We ran Hartree-Fock on CsRb₃Ag₂PAs (space group Pm, monoclinic) (remark: doubtful: it includes the strain energy of another functional's geometry) and found that its mixing energy relative to Cs$_4$Ag$_2$PAs and Rb$_4$Ag$_2$PAs in the Amm2 structure is 4.814 meV per atom.

We ran HSE06 on Ag$_2$Rb$_2$Cs$_2$PAs (space group Pm) and found that its mixing energy relative to Cs$_4$Ag$_2$PAs and Rb$_4$Ag$_2$PAs in the Amm2 structure is 2.181 meV per atom.